Calculated properties

Task: estimate the PBEsol result for Si: the Si(001) surface with 2 N and 2 H added, structure 6a4e05.
Answer: energy referenced to the starting point -0.49 eV

Q: What does DFT (r2SCAN) give for the tetragonal BaTh3Au2 (001) surface in #123?
A: The γ_surf is 0.70 J/m².